DFT results

Hf substituting for Mo next to O substituting for S in free-standing single-layer 2H-MoS2; r²SCAN+rVV10; ground-state charge for electron chemical potential at midgap: -1 e
polar orthorhombic (Pca21) HfO2 with Sr on 6.25% of the cation sites and Ta on 12.5% of the cation sites, stress-free, one quasi-random Hf26Ta4Sr2O64 cell, lowest unconstrained path found for polarization reversal in 32 formula units; r²SCAN (remark: not checked against measurements; the saddle is unconfirmed); ferroelectric switching barrier: 16.8 meV per formula unit